Computed values

BiGaTeO₆ [P312] | Boltzmann equation in r2SCAN | share of the lattice thermal conductivity that is tunnelling between modes at 300 K by the Boltzmann equation in r2SCAN 4.48 % | ratio of the best direction's lattice thermal conductivity to the worst's at 300 K by the Boltzmann equation in r2SCAN 1.27 | lattice thermal conductivity in its worst direction at 300 K by the Boltzmann equation in r2SCAN 4.71 W/(m K) | mean width of the phonons, as a share of their frequency, at 300 K by the Boltzmann equation in r2SCAN 1.64 % | mean lattice thermal conductivity at 300 K by the Boltzmann equation in r2SCAN 5.54 W/(m K) | mean lattice thermal conductivity in r2SCAN at 300 K in grains of 20 nm 2.76 W/(m K)
AuSiP [R3m], (011̄5) face | r2SCAN+rVV10 (remark: may be polar) | surface energy 1.1 J/m²
ZrGe [Pm-3m], (211) surface | r2SCAN | surface energy 0.3 J/m²
La2ZrO5 [Pnma] | HSE06 (remark: without LO-TO splitting) | highest zone-center phonon frequency 668 cm⁻¹
Cs₂WO₄ [Pnma] | HSE06, of the electrons alone, at long wavelengths | birefringence 0.008 | refractive index 1.587
ScPt₂Si [Cmcm] | the Boltzmann equation for a metal (r2SCAN, scaled by Ziman's formula, with PBEsol's spin-orbit correction) | phonon-limited resistivity at 77 K by Ziman's formula in r2SCAN, with any correction for spin-orbit coupling 6.31 μΩ cm
BaMg₂P₂ [P3̄m1], temperature: 300 | Boltzmann equation in PBEsol | mean lattice thermal conductivity at 300 K by the Boltzmann equation in PBEsol 5.77 W/(m K) | lattice thermal conductivity in its worst direction at 300 K by the Boltzmann equation in PBEsol 4.87 W/(m K) | ratio of the best direction's lattice thermal conductivity to the worst's at 300 K by the Boltzmann equation in PBEsol 1.28 | mean width of the phonons, as a share of their frequency, at 300 K by the Boltzmann equation in PBEsol 1.30 % | share of the lattice thermal conductivity that is tunnelling between modes at 300 K by the Boltzmann equation in PBEsol 1.00 %
LuWO₄ [P2/c] | r2SCAN+U | theoretical band gap 1.5 eV
NiAsO₃ [P3̄1m] | r2SCAN+U | formation energy -1.3 eV per atom
Ge4TeS3 [P-1], gap: HSE06, wavelength: 589, thickness: 500 | r2SCAN+rVV10 with independent particles and HSE06's gap, at long wavelengths | long-wave refractive index by independent particles 3.591 | long-wave birefringence by independent particles 0.174
La₃AgSnS₇ [P6₃], temperature: 900, carriers: electrons, doping: 19 | phonons at Γ and the response to a field (r2SCAN+rVV10) | static permittivity, as AMSET was given it 15.8 | polar phonon's effective energy 31 meV
Zr₃Co₃Ga [Cmcm] | isotropic Eliashberg theory in PBEsol | superconducting temperature by isotropic Eliashberg theory 1.0 K
chalcopyrite ZnGeP2 [I-42d] | r2SCANh | theoretical band gap 1.9 eV [lab value: band gap 2.2 eV (chalcopyrite, 0 K, direct)]
ZrCuGeAs [P4/nmm] | r2SCAN | net magnetic moment 0.0 μB per atom
Zr4NiZn [I422] | r2SCAN | shear modulus 16 GPa | Young's modulus 45 GPa
Hf₃GaO [Cmcm], wavelength: 555, thickness: 200 | PBEsol, for the best-conducting or the mean polarisation (remark: above a zero of ε1 at 1.47 eV that is too damped to count) | energy of the lowest plasmon for the best-conducting or the mean polarisation 17.89 eV